formula, symmetry, system, theory, remark, result, experiment
LiMgPtAl, F-43m, (210) facet, r2SCAN, -, surface energy 1.31 J/m2, -
La4Zn2TaVO12, P-1, -, r2SCAN+U, -, energy of formation -3.19 eV/atom, -
Rb4NaY2TaO8, Cmce, -, G0W0 from r2SCAN, -, computed band gap by G0W0 5.42 eV, -
LaCo3Al3, P4/nmm, -, r2SCAN, -, bulk modulus 69 GPa, -
Sr3IrO6, P-31c, -, "r2SCAN, with faces that a learned potential relaxed and DFT didn't", -, "formation energy of a 5 nm particle, from slabs that a learned potential relaxed and DFT didn't -2.149 eV per atom", -
CaThN2, I41/amd, -, r2SCAN, -, shear modulus 72 GPa; Young's modulus 182 GPa, -
Ta3B4, Immm, -, r2SCAN, -, density 13.49 g/cm³; energy above competing phases 0 meV/atom; cohesive energy 7.77 eV/atom; states at Fermi level 0.24 per eV per atom, "density = 13.6 g/cm³ (Nb3B4 type, X-ray)"
Mg7Zn5O12, P4/mmm, -, r2SCAN, -, volume 9.5 Å³/atom, -
BaZr2Ir3PtAl2, P4/nmm, -, r2SCAN, -, net moment 0.00 μB/atom, -
ZrMnGe, Pnma, (112) facet, r2SCAN, -, surface energy 1.75 J/m2, -
anti-CdCl2-type diyttrium carbide, -, -, r2SCAN+D4, -, energy of formation -0.42 eV/atom, -
Sc5Ta3N10, C2/m, -, r2SCAN, -, energy of formation -1.68 eV/atom, -
CaC2-type barium peroxide, -, start: r²SCAN, G0W0 from r2SCAN, -, least direct gap by G0W0 from r2SCAN 4.72 eV; excess of the least direct gap over the band gap by G0W0 from r2SCAN 0.00 eV, -
LaZrO2N, Pnma, -, r2SCAN, -, binding energy of a hydrogen-like donor 2.48 meV; orbital radius of a hydrogen-like donor 43.1 Å; static permittivity that screens a point charge 68.2, -
NaBa2AlO4, Pnma, -, HSE06, -, computed least direct gap 4.22 eV; density 4.74 g/cm³; energy above competing phases 5 meV/atom, -
TlBaF5, R-3, -, r2SCAN, -, volume 15.9 Å³/atom, -
ordered Hg0.75Cd0.25Te, P-43m, -, r2SCAN+rVV10, -, volume 34.7 Å³/atom, -
Tc7CN2, P-6m2, -, r2SCAN, -, volume 11.5 Å³/atom, -
Y23Ir20, R-3m, -, r2SCAN, -, energy of formation -0.87 eV/atom, -
Zn3BN3, P63/mmc, -, r2SCAN, -, volume 11.6 Å³/atom, -
YNi3P3, I4/mmm, "(105) facet, nonmagnetic calculation", r2SCAN, -, work function 4.46 eV, -
Bi3Sb2Br2F13, Cc, -, r2SCAN+D4, -, density 6.43 g/cm³; energy above competing phases 21 meV/atom, -
Sr3Nb6Cl2F18, P-3m1, -, r2SCAN, -, density 4.32 g/cm³; energy above competing phases 33 meV/atom, -
MgHf12PbGe4C6, P-6, -, r2SCAN, -, energy of formation -0.81 eV/atom, -
Sm2SnSb, R-3m, (01-15) facet, r2SCAN, -, surface energy 0.86 J/m2, -
ordered BaGe1.5Si0.5, Imm2, -, r2SCAN+rVV10, -, bulk modulus 47 GPa, -
BaZnS2, P3121, -, r2SCAN, -, density 4.09 g/cm³; energy above competing phases 52 meV/atom; cohesive energy 4.02 eV/atom, -
BaAgO2, Pnma, -, r2SCAN, -, net moment 0.00 μB/atom, -
HfCu6Zn2Ga4, Immm, (001) facet, r2SCAN, "on the HfCu2Ga2 side of (001), N next to Hf, H to Cu and Hf", barrier to splitting adsorbed NH3 in r2SCAN 0.92 eV; transition-state energy for splitting NH3 in r2SCAN -0.41 eV, -
Hf6O11F2, P-1, -, r2SCAN, -, shear modulus 81 GPa; Young's modulus 201 GPa, -
OsSi4P4, P1, -, r2SCAN, -, density 4.66 g/cm³; energy above competing phases -75 meV/atom; cohesive energy 4.86 eV/atom, -
BeCo23O24, Cm, -, r2SCAN+U, -, volume 9.6 Å³/atom, -